We ran r2SCAN on BaPdIn2Sn (I4mm, no. 107) and found that its colour parameter L* is 80, its CIELAB red-green coordinate a* is -1, its yellowness (b*) is 4 and its C* value in CIELAB color space is 4. We ran r2SCAN+rVV10 shifted to the HSE06 gap on defect chalcopyrite HgGa2Te4 (I-4) and found that its calculated excess of the optical onset over the energy gap is 0.06 eV, its optical absorption edge at 10 μm⁻¹ (direct transitions only) is 2.40 eV, its linear absorption coefficient (direct transitions, 589 nm) is 4.1 per μm and its photovoltaic efficiency limit of a 0.5 μm film from direct optical transitions is 28.5 %.